Simulation summary

Crystal; Space group; System; Method; Remark; Result
silicon nitride; -; recoiling Si atom, β-Si3N4 structure, bonded to 4 N, 182-atom cell at 0 K, kicked along [-0.54 0.06 0.49 -1], 34° from pointing at a bonded neighbour, on a line that passes 0.3 Å from the Si atom 3.0 Å ahead, one trajectory after a recoil of 97.2 eV; HSE06 on r2SCAN geometries; not checked against measurements; potential energy over the perfect crystal's (at the trajectory's highest frame) 71.98 eV
aluminium fluoride; -; recoiling Al atom, α-AlF3 structure, bonded to 6 F, 176-atom cell at 0 K, kicked along [1 -0.14 -0.86 -0.18], 22° from pointing at a bonded neighbour, on a line that passes 0.5 Å from the F atom 4.1 Å ahead, one trajectory after a recoil of 56.3 eV; r2SCAN molecular dynamics; -; "potential energy over the perfect crystal's (at 405.87 fs) 17.17 eV; potential energy over the perfect crystal's (at 609.49 fs) 12.79 eV"
cubic gallium antimonide; F-43m, cubic; recoiling Ga atom, bonded to 4 Sb, 144-atom cell at 0 K, kicked along [1 1 0.17], 28° from pointing at a bonded neighbour, on a line that passes 0.5 Å from the Ga atom 4.3 Å ahead, one trajectory after a recoil of 11.9 eV; r2SCAN molecular dynamics; -; "potential energy over the perfect crystal's (at 57.33 fs) 3.86 eV; potential energy over the perfect crystal's (at 89.05 fs) 6.04 eV; potential energy over the perfect crystal's (at 132.29 fs) 8.49 eV; potential energy over the perfect crystal's (at 199.79 fs) 9.91 eV; potential energy over the perfect crystal's (at 289.79 fs) 7.95 eV; potential energy over the perfect crystal's (at 439.79 fs) 6.83 eV"
WSe2; -; recoiling W atom, 2H polytype, bonded to 6 Se, 150-atom cell at 0 K, at r2SCAN+rVV10's lattice, kicked along [-1 0.5 0.5 0.29], 24° from pointing at a bonded neighbour, on a line that passes 1.0 Å from the Se atom 2.3 Å ahead, one trajectory after a recoil of 35.7 eV; RPBE on r2SCAN geometries; not checked against measurements; potential energy over the perfect crystal's (at the trajectory's highest frame) 26.18 eV
ordered In0.5Ga0.5As; -; recoiling As atom, CuAu-ordered zinc blende structure, bonded to 2 Ga and 2 In, 144-atom cell at 0 K, kicked along [1 -0.15 -0.7], 42° from pointing at a bonded neighbour, on a line that passes 1.1 Å from the As atom 4.2 Å ahead, one trajectory after a recoil of 15.7 eV; r2SCAN; not checked against measurements; potential energy over the perfect crystal's (at the trajectory's highest frame) 12.21 eV
cubic boron nitride; F-43m, cubic; recoiling N atom, bonded to 4 B, 184-atom cell at 0 K, kicked along [0.17 -1 0.01], 48° from pointing at a bonded neighbour, on a line that passes 0.6 Å from the N atom 3.6 Å ahead, one trajectory after a recoil of 29.7 eV; RPBE on r2SCAN geometries; not checked against measurements; potential energy over the perfect crystal's (at the trajectory's highest frame) 25.23 eV
hafnia; -; recoiling O atom, monoclinic baddeleyite structure, axes a < b < c, β = 99°, bonded to 4 Hf, 192-atom cell at 0 K, kicked along [-0.2 -0.29 -1], 33° from pointing at a bonded neighbour, on a line that passes 0.9 Å from the O atom 2.5 Å ahead, one trajectory after a recoil of 42.8 eV; r2SCAN molecular dynamics; -; "potential energy over the perfect crystal's (at 2.48 fs) 2.61 eV; potential energy over the perfect crystal's (at 3.98 fs) 7.84 eV; potential energy over the perfect crystal's (at 5.54 fs) 15.78 eV; potential energy over the perfect crystal's (at 8.54 fs) 17.67 eV; potential energy over the perfect crystal's (at 12.63 fs) 14.24 eV; potential energy over the perfect crystal's (at 18.89 fs) 19.36 eV"
silicon dioxide; -; recoiling O atom, α-quartz structure, bonded to 2 Si, 180-atom cell at 0 K, kicked about 3° off [10-10], 28° from pointing at a bonded neighbour, on a line that passes 0.8 Å from the Si atom 1.4 Å ahead, one trajectory after a recoil of 35.7 eV; HSE06 on r2SCAN geometries; not checked against measurements; potential energy over the perfect crystal's (at the trajectory's highest frame) 26.66 eV
cubic indium(III) phosphide; F-43m, cubic; recoiling In atom, bonded to 4 P, 144-atom cell at 0 K, kicked along [0.34 0.92 -1], 49° from pointing at a bonded neighbour, on a line that passes 1.0 Å from the In atom 4.0 Å ahead, one trajectory after a recoil of 14.3 eV; r2SCAN; not checked against measurements; potential energy over the perfect crystal's (at the trajectory's highest frame) 11.04 eV
antimony(III) telluride; -; recoiling Te atom, tetradymite structure, bonded to 6 Sb, 140-atom cell at 0 K, at r2SCAN+rVV10's lattice, kicked about 3° off [11-20], 45° from pointing at a bonded neighbour, on a line that passes 0.2 Å from the Te atom 4.3 Å ahead, one trajectory after a recoil of 22.6 eV; r2SCAN molecular dynamics; -; "potential energy over the perfect crystal's (at 78.05 fs) 7.57 eV; potential energy over the perfect crystal's (at 116.8 fs) 11.15 eV; potential energy over the perfect crystal's (at 177.56 fs) 13.83 eV; potential energy over the perfect crystal's (at 267.11 fs) 14.57 eV; potential energy over the perfect crystal's (at 394.61 fs) 12.94 eV; potential energy over the perfect crystal's (at 589.61 fs) 10.79 eV"
cubic gallium(III) phosphide; F-43m, cubic; recoiling P atom, bonded to 4 Ga, 144-atom cell at 0 K, kicked about 3° off [111], 68° from pointing at a bonded neighbour, on a line that passes 2.0 Å from the Ga atom 4.0 Å ahead, one trajectory after a recoil of 11.9 eV; r2SCAN molecular dynamics; -; "potential energy over the perfect crystal's (at 435 fs) 8.60 eV; potential energy over the perfect crystal's (at 651.94 fs) 7.19 eV"
disilicon dinitride oxide; -; recoiling N atom, sinoite structure, axes c < b < a, bonded to 3 Si, 200-atom cell at 0 K, kicked along [0.24 -0.08 -1], 35° from pointing at a bonded neighbour, on a line that passes 1.0 Å from the Si atom 1.4 Å ahead, one trajectory after a recoil of 20.6 eV; PBEsol on r2SCAN geometries; not checked against measurements; potential energy over the perfect crystal's (at the trajectory's highest frame) 15.91 eV
cubic aluminum arsenide; F-43m, cubic; recoiling Al atom, bonded to 4 As, 144-atom cell at 0 K, kicked along [-1 1 0.2], 43° from pointing at a bonded neighbour, on a line that passes 0.6 Å from the Al atom 4.0 Å ahead, one trajectory after a recoil of 10.9 eV; r2SCAN; not checked against measurements; potential energy over the perfect crystal's (at the trajectory's highest frame) 9.59 eV
hexagonal aluminum nitride; P6_3mc, hexagonal; recoiling Al atom, wurtzite structure, bonded to 4 N, 192-atom cell at 0 K, kicked along [-0.52 1 -0.48 0.13], 41° from pointing at a bonded neighbour, on a line that passes 0.4 Å from the Al atom 3.1 Å ahead, one trajectory after a recoil of 61.6 eV; HSE06 on r2SCAN geometries; not checked against measurements; potential energy over the perfect crystal's (at the trajectory's highest frame) 46.82 eV
hexagonal silicon carbide; P6_3mc, hexagonal; recoiling C atom, 4H polytype, on one of the polytype's inequivalent sites, bonded to 4 Si, 192-atom cell at 0 K, kicked along [0.01 0.04 -0.05 1], 69° from pointing at a bonded neighbour, on a line that passes 0.1 Å from the Si atom 3.1 Å ahead, one trajectory after a recoil of 67.5 eV; r2SCAN; not checked against measurements; potential energy over the perfect crystal's (at the trajectory's highest frame) 51.58 eV